Within PBEsol, the band of the Si-O stretch of OH bonded to Si (one mode per cell) at the reacting site after the step O-SiMe3* + GaMe3 → O-GaMe2* + SiMe4 (earlier: SiMe3(NMe2) binds at O-H and loses NMe2 as HNMe2) on α-cristobalite SiO2(101) surface with 4.9 single silanol groups per nm² (lateral cell size 1.6 nm²) (remark: the product may have lower forms) is found to have a d_avg of the bonds involved in the stretching mode of 1.639 Å.